Computed values

Formula, Space group, System, Functional, Remark, Result, lab value
VMo2WSe8, Pmm2, -, GGA-PBEsol, -, DOS within ~0.4 eV of E_F 0.374 states/eV per atom, -
GaIn5Sb6, Pmm2, "substitutional lead impurity at the indium site (site 1 of 3), 1/20 substitution", r²SCAN, -, lattice parameter a 4.594 Å; b 13.85 Å; cell length c 6.496 Å; average distance from the dopant site to its 4 nearest neighbors 2.961 Å; per-atom volume change ΔV/V_0 0.872 %, -
CdKCO3F, P-6c2, "neutral vacancy on the cadmium sublattice, cell size N_atoms = 42", r²SCAN, -, average outward relaxation of the first-neighbor shell around the defect 0.330 Å; largest displacement magnitude among host-lattice atoms 0.472 Å, -
Bi6CaSr, P4/mmm, "substitutional lanthanum impurity at the strontium site, 1/4 substitution", HSE12s, doubtful, DOS within ~0.4 eV of E_F 0.497 states/eV per atom, -
ZrHf3S8, R-3m, "atomically thin sheet, 1 ML", N12-SX, -, ionization potential (IP) 6.98 eV, -
GaZn2AuSr, I4mm, -, r²SCAN, -, lattice parameter a 4.406 Å; cell length c 10.67 Å, -
Sc2BiO2, I4/mmm, "P substituting for Bi, 1 in 5", HSE, -, DOS within ~0.4 eV of E_F 0.112 states/eV per atom, -
BiRuSc2, P4/mmm, "substitutional zirconium impurity at the scandium site, 1/16 substitution", GGA-PBEsol, -, DOS within ~0.4 eV of E_F 0.444 states/eV per atom, -
Au3InAg12, Fmm2, -, r²SCAN, -, mass density 11.81 g/cm³; ⟨d_NN⟩ 2.891 Å; lattice parameter a 9.579 Å; b 11.60 Å; cell length c 10.13 Å; mean interatomic distance between indium and its 12 nearest neighbouring atoms 2.931 Å, -
Bi2As2Se3O4, Amm2, -, GGA-PBEsol, -, E_f -0.68 eV per atom, -
YSc6N7, Immm, "C substituting for N (site 2 of 4), 7.14% C", r²SCAN, -, lattice parameter a 3.229 Å; b 4.559 Å; cell length c 22.72 Å; average distance from the dopant site to its 6 nearest neighbors 2.346 Å; per-atom volume change ΔV/V_0 0.682 %, -
Zn2CdSeTe2, I-4m2, "(100)-oriented surface, 6.4 Å thin film", r²SCAN+D4, -, ionization potential (IP) 5.37 eV, -
InSe2, C2/m, "sheet, 3 layers", PET-OMat-S+D3(BJ) (machine-learned potential), -, cleavage energy 0.38 J/m2, -
YSi2, P6/mmm, "Gd substituting for Y, 1 in 8", HSE, doubtful: it includes the strain energy of another functional's geometry, substitution energy E_sub 0.06 eV, -
zinc-blende indium phosphide, -, "(110)-oriented surface, 14.5 Å thin film", HSE12s, doubtful: it includes the strain energy of another functional's geometry, surface formation energy 0.71 J/m2, "surface energy 0.86 J/m² ((110) face, fracture surface energy)"
PtSbTe, P213, "(001) surface, 13.1 Å film", GGA-PBEsol, -, DOS within ~0.2 eV of E_F 0.355 states/eV per atom, -
ZnMgSe2, Cm, "neutral vacancy on the selenium sublattice (site 5 of 8), pure-element reservoirs, 32-atom supercell", r²SCAN+D4, -, energy of formation 3.97 eV, -
VW3S4Se4, P3m1, "neutral vacancy on the tungsten sublattice (next to 6 Se), pure-element reservoirs, 36-atom supercell", HSE06+D3(BJ), doubtful: it includes the strain energy of another functional's geometry, energy of formation 6.17 eV, -
Tl3Ti2Ta3, Amm2, -, optB88-vdW, -, computed bandgap 0.00 eV, -
silicon monotelluride, Cmc2_1, -, SCAN+rVV10, -, computed smallest direct gap 0.710 eV, -
dimolybdenum carbide, -, "(11-20) surface slab, ~10 Å thick, outermost Mo replaced by Ti", GGA-PBEsol, -, magnetic moment per atom 0.01 μB per atom, -
AlCu2, P-3m1, "(10-10)-oriented surface, 7.1 Å thin film", r²SCAN, "doubtful: the cells may differ in a second way, such as a distortion that only some of them made, so their differences needn't come from the stated change", E_vac − E_F 4.45 eV, -
MnZr3Sc3As2, P31m, -, AM05, -, DOS within ~0.4 eV of E_F 1.147 states/eV per atom, -
Zn3Cd3Se5Te, Cm, "neutral tellurium-on-selenium antisite defect (site 2 of 5), pure-element reservoirs, 36-atom supercell", GGA-PBEsol, -, energy of formation 0.64 eV, -